Compound, System, Functional, Remark, Result
AlMe3 adsorbed on bare TiN(100), "molecular adsorbate, areal density 0.86 nm⁻²", rev-vdW-DF2, the same calculation in r2SCAN+rVV10 missed its lab check, adsorption energy with respect to half a free trimethylaluminium dimer -1.36 eV
adsorbed AlCl3 on bare Pd(111), "molecular adsorbate, areal density 0.95 nm⁻²", vdW-DF2, the same calculation in r2SCAN+rVV10 missed its lab check, binding energy relative to ½ Al2Cl6 (negative = more stable than ½ Al2Cl6) -0.76 eV
one Ne atom on free-standing monolayer h-BN with a four-atom hole (one N and its three neighbours) whose 6 rim atoms each carry one H, -, rev-vdW-DF2 on r2SCAN+rVV10 geometries, r2SCAN+rVV10 missed its lab check on the few such cases measured, physical adsorption energy (negative = energetically favorable) -0.040 eV
one HF molecule on free-standing monolayer h-BN with a six-atom hole (one ring) whose 6 rim atoms each carry one H, -, HSE06-D3(BJ) on r2SCAN+rVV10 geometries, r2SCAN+rVV10 missed its lab check on the few such cases measured, physical adsorption energy (negative = energetically favorable) -0.250 eV
AlMe3 adsorbed on α-quartz SiO2(0001) with 9.7 F per nm², "molecular adsorbate, areal density 0.70 nm⁻²", rev-vdW-DF2//r2SCAN+rVV10, "not checked against measurements; at best metastable, as a reacted form is lower in r2SCAN+rVV10", adsorption energy with respect to half a free trimethylaluminium dimer 0.08 eV
"AlMe3 adsorbed on hydroxylated anatase TiO2(001), with 4.7 terminal OH per nm²", "molecular adsorbate, areal density 0.78 nm⁻²", r2SCAN+rVV10, "not checked against measurements; the real surface's reconstruction is left out; at best metastable, as a reacted form is lower in r2SCAN+rVV10", adsorption energy with respect to half a free trimethylaluminium dimer -0.81 eV
DMAC on Ge(111) with every top-layer Ge atom capped by one Cl, "molecular adsorbate, areal density 0.80 nm⁻²", r2SCAN+rVV10, not checked against measurements, E(adsorbate/surface) − E(surface) − ½E([AlMe2Cl]2) 0.34 eV
AlMe2Cl adsorbed on a free monolayer of WSe2, "molecular adsorbate, areal density 0.66 nm⁻²", HSE06-D3//r2SCAN+rVV10, not checked against measurements, E(adsorbate/surface) − E(surface) − ½E([AlMe2Cl]2) -0.19 eV
"AlCl3 adsorbed on fluorinated rutile GeO2(110), with 5.6 terminal F and 5.6 bridging F per nm²", "coverage 0.93 per nm², intact", rev-vdW-DF2//r2SCAN+rVV10, "not checked against measurements; the gap nearly closes, so it's sensitive to the cell and method; depends on the slab's thickness; at best metastable, as a reacted form is lower in r2SCAN+rVV10", binding energy relative to ½ Al2Cl6 (negative = more stable than ½ Al2Cl6) -0.16 eV
AlCl3 on fluorinated α-Al2O3(0001) with 15.3 bridging F/nm², "molecular adsorbate, areal density 0.73 nm⁻²", HSE06-D3//r2SCAN+rVV10, not checked against measurements, binding energy relative to ½ Al2Cl6 (negative = more stable than ½ Al2Cl6) 0.18 eV
one CH4 molecule on free-standing graphene with a six-atom hole (one ring) whose 6 rim atoms are replaced by N, -, HSE06-D3(BJ) on r2SCAN+rVV10 geometries, r2SCAN+rVV10 missed its lab check on the few such cases measured; the molecule can also react with the sheet, physical adsorption energy (negative = energetically favorable) -0.184 eV
"AlMe2Cl adsorbed on fluorinated hexagonal La2O3(0001), with 15.0 F per nm²", "molecular adsorbate, areal density 0.83 nm⁻²", rev-vdW-DF2//r2SCAN+rVV10, "not checked against measurements; one of several forms of this termination; the surface is metastable, as it has a lower form", E(adsorbate/surface) − E(surface) − ½E([AlMe2Cl]2) -0.82 eV
"AlMe2Cl adsorbed on GaN(10-10), with one F on each top Ga and one H on each top N", "molecular adsorbate, areal density 1.01 nm⁻²", rev-vdW-DF2//r2SCAN+rVV10, "not checked against measurements; at best metastable, as a reacted form is lower in r2SCAN+rVV10", E(adsorbate/surface) − E(surface) − ½E([AlMe2Cl]2) -0.51 eV
AlMe2Cl adsorbed on bare Ag(111), "coverage 0.87 per nm², intact", vdW-DF2, the same calculation in r2SCAN+rVV10 missed its lab check, E(adsorbate/surface) − E(surface) − ½E([AlMe2Cl]2) 0.05 eV
AlMe3 adsorbed on bare 4H-SiC(11-20), "molecular adsorbate, areal density 0.93 nm⁻²", rev-vdW-DF2//r2SCAN+rVV10, the same calculation in r2SCAN+rVV10 missed its lab check, adsorption energy with respect to half a free trimethylaluminium dimer -2.52 eV
Al(CH3)2Cl/Ti(0001) (clean surface), "molecular adsorbate, areal density 0.84 nm⁻²", rev-vdW-DF2, "the same calculation in r2SCAN+rVV10 missed its lab check; the program warned about an electronic state; at best metastable, as a reacted form is lower in r2SCAN+rVV10", E(adsorbate/surface) − E(surface) − ½E([AlMe2Cl]2) -1.72 eV
bare InP (001) slab with a mixed-dimer 2×4 reconstruction, "reaction GaCH3(g) → GaCH3* (adsorption of a growth species), surface cell area 2.77 nm²", HSE06-D3(BJ)//r2SCAN+rVV10, not checked against measurements; a bond of the slab itself opens, adsorption energy E_ads (negative if bound) -1.92 eV
"BH3 adsorbed on bare NiSi(010), in the setting Pnma, whose b is the shortest axis", "coverage 0.89 per nm², intact", rev-vdW-DF2, "not checked against measurements; may include a relaxation of the slab itself; the thin slab distorts; the surface is metastable, as it has a lower form", binding energy relative to ½ B2H6 (negative = more stable than ½ B2H6) -0.75 eV
"AlMe2Cl adsorbed on aminated monoclinic HfO2(001), with 3.8 bridging NH2 and 3.8 bridging OH per nm²", "coverage 0.95 per nm², intact", RPBE-D3//r2SCAN+rVV10, "not checked against measurements; the surface is metastable, as it has a lower form", E(adsorbate/surface) − E(surface) − ½E([AlMe2Cl]2) -1.12 eV
"AlMe3 adsorbed on bare tetragonal W2N(001), of the β-Mo2N type", "molecular adsorbate, areal density 0.68 nm⁻²", rev-vdW-DF2, "the same calculation in r2SCAN+rVV10 missed its lab check; the surface is metastable, as it has a lower form", adsorption energy with respect to half a free trimethylaluminium dimer -2.22 eV
AlMe2Cl adsorbed on a free monolayer of MoSe2, "molecular adsorbate, areal density 0.66 nm⁻²", rev-vdW-DF2//r2SCAN+rVV10, not checked against measurements, E(adsorbate/surface) − E(surface) − ½E([AlMe2Cl]2) 0.11 eV
H adsorbed on Al/Sc-terminated Al3Sc(111), "1.1 H atoms per nm², energetically preferred site", BEEF-vdW on rescaled rev-vdW-DF2 geometries, the same calculation in rev-vdW-DF2 missed its lab check on pure metals, energy change per hydrogen atom adsorbed from H2 gas (negative if energy is released) -0.34 eV
atomic N on the stepped Mo(321) surface, "1.8 N atoms/nm², most stable site", rev-vdW-DF2, this method missed its lab check on pure metals, reaction energy ΔE of NH3(g) → N(ads) + 3/2 H2(g) (ΔE < 0 exothermic) -0.80 eV
"AlCl3/rutile SnO2(110), hydroxylated (terminal OH: 4.7 nm⁻², bridging OH: 4.7 nm⁻²)", "molecular adsorbate, areal density 0.78 nm⁻²", HSE06-D3//r2SCAN+rVV10, not checked against measurements; depends on the slab's thickness; a bond of the surface opens, binding energy relative to ½ Al2Cl6 (negative = more stable than ½ Al2Cl6) -1.73 eV